compound	symmetry	system	theory	remark	result
Ta2C	P-3m1	F migration by the interstitial mechanism, in the fastest direction, within the (001) plane, under 1 bar of F2, as if the solution stayed dilute and no compound formed	RPBE + harmonic transition-state theory on rescaled r²SCAN geometries and vibrations	not checked against measurements; one saddle of the network is mostly a move of host atoms, with an assumed prefactor	log₁₀[Φ/(atoms m⁻¹ s⁻¹)] at 400 °C 7.6; log₁₀[Φ/(atoms m⁻¹ s⁻¹)] at 800 °C 11.4
vanadium	No. 229	Cl hopping between interstitial positions, at 1 bar Cl2, assuming a dilute solution and no compound formation	r²SCAN + harmonic transition-state theory	not checked against measurements; run without spin, though r2SCAN would give the crystal moments	log₁₀[Φ/(atoms m⁻¹ s⁻¹)] at 100 °C -2.4; log₁₀[Φ/(atoms m⁻¹ s⁻¹)] at 400 °C 6.5; log₁₀[Φ/(atoms m⁻¹ s⁻¹)] at 800 °C 10.6